First-principles data

crystal & case & method & remark & quadrupole coupling C_Q of ¹⁷O [MHz] \\
\hline
amorphous In-Ga-Zn oxide (In:Ga:Zn = 1:3:2) & O atom (bonded to 3 Ga; 3.54 Å from the defect) at an O vacancy (charge +2; the missing O was bonded to 2 Ga and 1 Zn; nearest metals Ga at 1.9 Å, Zn at 2.1 Å, Ga at 2.6 Å, Ga at 3.2 Å and Zn at 3.3 Å) & LAK on r2SCAN geometries & such values missed their lab check; a learned potential made the glass & 4.18 \\
amorphous In-Ga mixed oxide with a molar In-to-Ga ratio of 1:5 & O atom (bonded to 3 Ga; 3.99 Å from the defect) at interstitial H (charge -1; as a hydroxyl; nearest metals Ga at 2.4 Å, Ga at 2.6 Å, Ga at 2.7 Å, Ga at 2.7 Å and Ga at 2.8 Å) & LAK on r2SCAN geometries & such values missed their lab check; a learned potential made the glass; metals trap two of the electrons, and in HSE06 such forms are almost never as stable as charge +1 & 5.32 \\
amorphous In-Zn mixed oxide with a molar In-to-Zn ratio of 2:1 & O atom (bonded to 2 In and 1 Zn; to 2 In and 2 Zn without the defect; 3.45 Å from the defect) at two interstitial H from a split H2 (charge 0; as one H on metal and a hydroxyl; the metals nearest to either H are Zn at 1.7 Å, In at 2.1 Å, In at 2.6 Å, In at 2.8 Å and In at 2.9 Å) & LAK on r2SCAN geometries & such values missed their lab check; a learned potential made the glass & 3.64 \\
amorphous In-Ga-Zn oxide (In:Ga:Zn = 3:2:1) & O atom (bonded to 2 In, 1 Ga and 1 Zn; to 1 In, 1 Ga and 1 Zn without the defect; 3.86 Å from the defect) at an O vacancy (charge +2; the missing O was bonded to 1 In, 1 Ga and 1 Zn; nearest metals In at 2.2 Å, Ga at 2.5 Å, Zn at 2.7 Å, Zn at 2.7 Å and In at 3.5 Å) & LAK on r2SCAN geometries & such values missed their lab check; a learned potential made the glass & -3.66 \\
amorphous In-Ga-Zn-O (In:Ga:Zn = 3:1:1) & O atom (bonded to 3 In and 1 Ga; 2.72 Å from the defect) at an O vacancy (charge +2; the missing O was bonded to 3 In; nearest metals In at 2.2 Å, In at 2.5 Å, In at 3.1 Å, Ga at 3.5 Å and In at 3.5 Å) & LAK on r2SCAN geometries & such values missed their lab check; a learned potential made the glass & 3.35 \\
amorphous In-Ga oxide (In:Ga = 2:1) & O atom (bonded to 4 In at 2.13 to 2.26 Å), defect-free, quenched sample 5 & LAK on r2SCAN geometries & such values missed their lab check; a learned potential made the glass & 1.95 \\
amorphous In-Zn mixed oxide with a molar In-to-Zn ratio of 1:5 & O atom (bonded to 4 Zn; 3.09 Å from the defect) at an O vacancy holding one H (charge +1; as H on metal; the missing O was bonded to 1 In and 3 Zn; nearest metals Zn at 2.0 Å, Zn at 2.2 Å, In at 2.6 Å, Zn at 2.7 Å and Zn at 3.2 Å) & HSE06 on r2SCAN geometries & such values missed their lab check; a learned potential made the glass; the sign means little, as η is near 1 & 2.53 \\
In$_{2}$O$_{3}$ (amorphous) & O atom (bonded to 4 In at 2.14 to 2.29 Å) (the lower in coupling of 2 such), defect-free, quenched sample 5 & LAK on r2SCAN geometries & such values missed their lab check; a learned potential made the glass & -0.60 \\
InGaZnO$_{4}$ (amorphous) & O atom (bonded to 1 In and 2 Ga; to 2 In and 2 Ga without the defect; 3.36 Å from the defect) at an O vacancy holding one H (charge -1; as H on metal; the missing O was bonded to 3 In and 1 Zn; nearest metals In at 1.7 Å, Zn at 1.7 Å, In at 2.1 Å, In at 2.5 Å and Ga at 3.6 Å) & HSE06 on r2SCAN geometries & such values missed their lab check; a learned potential made the glass; it may ionize in a larger cell; metals trap two of the electrons, and in HSE06 such forms are almost never as stable as charge +1 & -3.51 \\
amorphous In-Zn mixed oxide with a molar In-to-Zn ratio of 1:2 & O atom (bonded to 4 Zn at 1.95 to 2.06 Å), defect-free, quenched sample 4 & LAK on r2SCAN geometries & such values missed their lab check; a learned potential made the glass & 1.98 \\
amorphous In-Ga-Zn-O (In:Ga:Zn = 1:2:1) & O atom (bonded to 2 In and 2 Zn; 3.09 Å from the defect) at interstitial H (charge -1; as a hydroxyl; nearest metals Zn at 2.5 Å, Zn at 2.5 Å, Ga at 2.6 Å, Ga at 2.6 Å and Ga at 2.9 Å) & HSE06 on r2SCAN geometries & such values missed their lab check; a learned potential made the glass; metals trap two of the electrons, and in HSE06 such forms are almost never as stable as charge +1; includes a lasting rearrangement of the glass & 3.70 \\
amorphous Ga-Zn oxide (Ga:Zn = 2:1) & O atom (bonded to 3 Ga; 2.77 Å from the defect) at an O vacancy holding one H (charge +1; as H on metal; the missing O was bonded to 2 Ga and 1 Zn; nearest metals Zn at 1.9 Å, Ga at 2.0 Å, Ga at 2.5 Å, Ga at 3.1 Å and Ga at 3.2 Å) & LAK on r2SCAN geometries & such values missed their lab check; a learned potential made the glass & 6.21 \\